Calculated properties

Formula  Symmetry  Case  Functional  Remark  Mean density of states in a window of roughly ±0.4 eV centred on E<sub>F</sub> [states/eV per atom]
B2 CuPd  Pm-3m, #221  Cd on the Cu site (Cd<sub>Cu</sub>), substitution level 1/16  r2SCAN+SOC  doubtful  0.725